With PBEsol ΔSCF on r2SCAN geometries, we obtain for an Al-for-Hf substitution complexed with an Al-for-Hf substitution in baddeleyite-type hafnium oxide (charge 0, atom: Hf with 6 O at 1.98 to 2.24 Å, 3.6 Å from the defect) (remark: such values missed their lab check, which had only other elements; the frozen core may make Hf's shifts 10 to 20% too large) a core-level Hf 4f binding-energy shift (relative to the perfect crystal) of 0.07 eV. Calculations on an O atom (bonded to 2 In and 1 Ga; 3.16 Å from the defect) at an O vacancy holding two H (charge +2; as one H on metal and a hydroxyl; the missing O was bonded to 1 In, 1 Ga and 1 Zn; nearest metals Ga at 1.8 Å, In at 2.1 Å, Zn at 2.6 Å, Ga at 3.1 Å and Zn at 3.8 Å) in reduced-density amorphous InGaZnO4 (ρ = 4.75 g cm⁻³) with LAK on r2SCAN geometries (remark: such values missed their lab check; a learned potential made the glass; the sign means little, as η is near 1) yield a quadrupole coupling C_Q of ¹⁷O of 4.21 MHz.